{"compound": "[Sr(H2PO4)(H2O)7]⁺(aq) = [Sr(HPO4)(H2O)7](aq) + H⁺(aq)", "system": "ligand, in any protonation state: phosphate", "method": "ωB97M-V/SMD//B3LYP-D4 with 12 explicit outer waters", "remark": "this method missed its lab check; the method's mean absolute error on like measurements is 1.6 log units", "pKa at 25 °C": 6.2, "standard Gibbs energy of reaction at 25 °C [kJ/mol]": 35.6}
{"compound": "wurtzite zinc oxide", "space_group": "P63mc", "system": "oxygen divacancy (V_O–V_O), total magnetization (μB): 0 for q = +2, 1 for q = +1", "method": "HSE06 + one-dimensional multiphonon theory", "remark": "one charge is never the lowest (negative U); such values missed their lab check badly, and real capture can be far faster", "direct multiphonon capture cross-section at 300 K (hole capture at charge +1) [cm²]": 8.6e-22, "direct multiphonon capture cross-section at 150 K (hole capture at charge +1) [cm²]": 8.5e-24, "direct multiphonon capture cross-section at 450 K (hole capture at charge +1) [cm²]": 9.9e-21, "direct multiphonon capture coefficient at 300 K (hole capture at charge +1) [cm³/s]": 7.7e-15, "activation energy of the capture cross-section near 300 K (hole capture at charge +1) [eV]": 0.17}
{"compound": "gas-phase reaction Mg(NEtMe)2 + NH3 → Mg(NH2)(NEtMe) + HNEtMe", "method": "PBE0-D3(BJ)", "remark": "not checked against measurements; the saddle lies below the separated products; the reactants first form a complex; the barrier from the reactants' complex may be much higher", "activation enthalpy at 298 K (one step, from separated reactants) [kJ/mol]": -62.8, "activation entropy at 298 K and 1 bar (one step, from separated reactants) [J/(mol K)]": -153}
{"compound": "monoclinic Zr7As4", "space_group": "C2/m", "system": "structure optimized with r2SCAN, axes chosen so that a > c > b", "method": "LAK", "product ρλ of resistivity and mean free path (constant mean free path, from the conductivity's mean over directions) [×10⁻¹⁶ Ω m²]": 29.1}